DFT results

Crystal	Symmetry	Functional	Remark	Enthalpy of formation [eV/atom]
SrB2SiS6	P1	GGA-PBEsol	-	-0.91
Ta1 Zr2	Cmmm, No. 65	GGA-PBEsol	-	0.16
Rh9 Ta1 Zr2	P-3m1, No. 164	PET-OMat-S (machine-learned potential)	-	-0.67
B2 Ba2 Mg1 O6	R-3m, No. 166	rSCAN	doubtful: it includes the strain energy of another functional's geometry	-3.00
Al2 Bi1 Ni3	P-6m2, No. 187	SevenNet-0 (machine-learned potential)	-	-0.25
Ga1 P3	R-3m, No. 166	r²SCAN	-	-0.10
Ca1 Co1 H1 P1	R-3m, No. 166	SOGGA11	-	-0.63
In1 Sb1 Te2	P4/mmm, No. 123	MS-B86bl	doubtful	-0.14